Calculated properties

[r2SCAN+rVV10] clean TiC(100), reaction Hf(NEtMe)4 → Hf(NEtMe)3* + NEtMe* (Hf(NEtMe)4 = tetrakis(ethylmethylamido)hafnium), 1.21 nm² surface unit cell (remark: crowded by its periodic images): dTS(Hf–N) of the bond cleaved in the reaction = 3.86 Å, TS imaginary frequency (lower bound) = 89 cm-1, ZPE(TS) − ZPE(separated reactants) = 0.09 eV
[r2SCAN+rVV10] Ru(0001) with O adatoms occupying 25% of the hcp hollow sites in a (2×2) array, reaction HfCp(NMe2)3 → Hf(C5H5)(NMe2)2* + NMe2* (HfCp(NMe2)3 = (cyclopentadienyl)tris(dimethylamido)hafnium), 1.01 nm² surface unit cell (remark: crowded by its periodic images): dTS(Hf–N) of the bond cleaved in the reaction = 2.63 Å, TS imaginary frequency (lower bound) = 213 cm-1